Q: What does r2SCAN+rVV10 give for Pb3Bi2O3 (P21/m)?
A: The formation energy is -0.9 eV per atom.